First-principles data

When the ligand transfer O* + COCl2 → O-COCl* + Cl*, which hands Cl to a top Zr atom (originally bonded to 6 O) on bare monoclinic ZrO2(-111) (1.33 nm² cell) is calculated with r²SCAN+rVV10, the r(Cl-Zr) at the TS, bond formed is 3.31 Å, the r(C-O) at the TS, bond formed is 2.29 Å, the carbon-chlorine distance in the transition-state geometry, for the bond that breaks is 1.76 Å and the lower bound on the magnitude of the transition-state imaginary frequency is 121 cm-1. When the ligand transfer F* + AlCl(CH3)2 → Cl* + AlF(CH3)2, which hands Cl to the added Zr atom (originally bonded to 6 F; already with 1 Cl in place of as many F) on β-ZrF₄(100) with one extra ZrF₄ unit (1.54 nm² cell) is calculated with r²SCAN+rVV10, the r(Cl-Zr) at the TS, bond formed is 2.43 Å, the r(Al-F) at the TS, bond formed is 2.47 Å, the aluminum-chlorine distance in the transition-state geometry, for the bond that breaks is 2.83 Å, the fluorine-zirconium distance in the transition-state geometry, for the bond that breaks is 1.93 Å and the lower bound on the magnitude of the transition-state imaginary frequency is 123 cm-1.